Calculated properties

We ran AM05 on a neutral oxygen interstitial in Mg₄SnSiO₈ (space group F-43m) (supercell of 28 atoms) and found that its calculated widest gap in the density of states around E_F is 2.421 eV and its calculated energy gap between occupied and unoccupied states is 2.421 eV.
We ran GGA-PBEsol on YbTlSSe (space group R3m) and found that its a-axis lattice constant is 4.021 Å and its lattice parameter c is 21.72 Å.
We ran PBE0@PBE on the (110) surface of BaSrO2 (space group P4/mmm) (5.4 Å film) and found that its E_vac − E_VBM is 4.42 eV.
We ran vdW-DF-C09 on iron at the molybdenum position (site 2 of 2) in ZrNbMo₂S₈ (space group P3m1) (substitution level 1/6) (remark: doubtful: it includes the strain energy of another functional's geometry) and found that its substitution energy E_sub is 2.81 eV.
When a FeB-type ZrSi(001) slab (5.3 Å thin film) is calculated with LDA, the WF is 4.20 eV.
We ran GGA-PBE on a 2D sheet of TiCrBr₂Cl₄ and found that its E_vac − E_VBM is 5.07 eV.
We ran SevenNet-0 (machine-learned potential) on In3AlO6 (space group R3) and found that its arithmetic mean of the Voigt and Reuss shear moduli is 64.17 GPa, its Hill-averaged Young's modulus is 169.8 GPa, its second-order elastic constant C11 is 278.1 GPa, its second-order elastic constant C12 is 141.5 GPa, its second-order elastic constant C13 is 103.7 GPa and its second-order elastic constant C33 is 212.4 GPa.
We ran PBE+D3(BJ) on InNbSe₂Te₂ (space group P2/m) and found that its DOS within ~0.4 eV of E_F is 0.435 states/eV per atom, its arithmetic mean of the Voigt and Reuss shear moduli is 21.21 GPa, its Hill-averaged Young's modulus is 54.16 GPa and its polycrystalline Poisson's ratio ν (Hill average) is 0.277.